First-principles data

Zn on S's site in free-standing monolayer 2H-MoS2; r2SCAN+rVV10 (remark: a lower bound, as the guest's own compounds aren't counted; not checked against measurements); formation enthalpy of the neutral defect, ΔH$_f$(q = 0), Mo-rich, Zn chemical potential set by hcp Zn: 2.18 eV; formation enthalpy of the neutral defect, ΔH$_f$(q = 0), S-rich, Zn chemical potential set by hcp Zn: 3.57 eV